First-principles data

reaction Ni(CH2CHCH2)Cp(g) + 2 SiH3Cl(g) → NiSi2(s) + 4 C2H2(g) + 3 H2(g) + 2 HCl(g) | ωB97M-V with measured sublimation enthalpies and rev-vdW-DF2's formation energy of the solid (remark: this method missed its lab check) | 298 K reaction enthalpy 6.89 eV
clean RuAl(110) surface, Al atom (bonded to 2 C and Cl, and to 2 Ru and Al of the surface) of intact adsorbed AlMe2Cl, coverage 1.00 per nm² | r2SCAN+rVV10 (remark: at best metastable, as a reacted form is lower) | z coordinate relative to the highest non-hydrogen atom of the slab without adsorbate 2.2 angstrom
amorphous In-Ga-Zn oxide (In:Ga:Zn = 2:1:1), Ga atom (bonded to 4 O; 2.61 Å from the defect) at an O vacancy holding one H (charge -1; as H on metal; the missing O was bonded to 2 Ga and 1 Zn; nearest metals Ga at 1.7 Å, Ga at 1.9 Å, Zn at 2.4 Å, Ga at 2.6 Å and Ga at 3.7 Å) | LAK on r2SCAN geometries (remark: such values missed their lab check; a learned potential made the glass; the structure isn't a minimum in HSE06; metals trap two of the electrons, and in HSE06 such forms are almost never as stable as charge +1) | ⁷¹Ga NMR quadrupolar coupling parameter C_Q -16.8 MHz
the reaction Al(CH3CH(CH2)CH3)* → Al* + CH3CH(CH2)CH3* on Al/Co-terminated CoAl(110) | r2SCAN+rVV10//rev-vdW-DF2 (remark: the same calculation in rev-vdW-DF2 missed its lab check; the slab's lower magnetic state isn't used) | energy barrier for the surface reaction from the adsorbed initial state 1.34 eV